compound	space group	case	method	net spin magnetization integrated over the cell [μB]	maximum spin magnetic moment on a single atom [μB]
GdTaO4	P2/c	La substituting for Gd, 1 in 4	GGA-PBEsol	21	6.873
Se	P212121	neutral Li interstitial, 32-atom cell	vdW-DF-cx	0.999	0.212
francium thallium fluoride Fr4TlF5	No. 79	O_{F} defect (5-fold site), 1 in 15	r²SCAN	1	0.519
lead palladium fluoride PbPdF4	No. 140	Cu_{Pd} defect, 1 in 4	PBEsol+U	1	0.809